First-principles data

ordered Ca2SeBr0.5Cl1.5 (Cm) by PBEsol (remark: without LO-TO splitting) -> highest zone-center phonon 267 cm-1
Zr4Si2CN (P-3m1), -1.5% (0001) biaxial strain by r2SCAN (remark: without LO-TO splitting) -> highest zone-center phonon 574 cm-1
ordered Sr0.25Ca0.75S (P4/mmm), +1.5% axial strain along [110] at fixed cross-section by r2SCAN (remark: without LO-TO splitting) -> highest zone-center phonon 292 cm-1
ordered TaNbGe0.5Si0.5 (P4mm) by PBEsol (remark: without LO-TO splitting) -> highest zone-center phonon 397 cm-1
Mg2SnZnO4 (Pmm2) by PBEsol (remark: without LO-TO splitting) -> highest zone-center phonon 532 cm-1
Nb2CuCS2 (P3m1), -1.5% biaxial strain in the (11-20) plane by HSE06 (remark: without LO-TO splitting) -> highest zone-center phonon 668 cm-1
RbTaO3 (Pm-3m) by LDA (remark: without LO-TO splitting) -> highest zone-center phonon 510 cm-1
HgAt (F-43m) by r2SCAN (remark: without LO-TO splitting) -> highest zone-center phonon 53 cm-1
Zn5S4Te (P3m1), -3% uniaxial strain along [1-100], other dimensions held by HSE06 (remark: without LO-TO splitting) -> highest zone-center phonon 349 cm-1
O (Cmcm), at 3 GPa by vdW-DF-cx (remark: without LO-TO splitting) -> highest zone-center phonon 1535 cm-1
ScNbCo4 (F-43m), +2% (110) biaxial strain by r2SCAN (remark: without LO-TO splitting) -> highest zone-center phonon 328 cm-1
AgAlTe2 (Pmn21), +1.6% biaxial strain in the (100) plane, other dimensions held by PBEsol (remark: without LO-TO splitting) -> highest zone-center phonon 338 cm-1
PbO (Pnma), -3% biaxial strain in (100), no Poisson relaxation by rVV10 (remark: without LO-TO splitting) -> highest zone-center phonon 473 cm-1
Ba2FeO2F2 (I4/mmm), on the lattice of Sr2FeO2F2 by PBEsol (remark: without LO-TO splitting) -> highest zone-center phonon 468 cm-1
Cs2AuBr (P4/mmm) by SevenNet-l3i5 (machine-learned potential) (remark: without LO-TO splitting) -> highest zone-center phonon 68 cm-1
L21 MnPd2In by PBEsol (remark: without LO-TO splitting) -> highest zone-center phonon 189 cm-1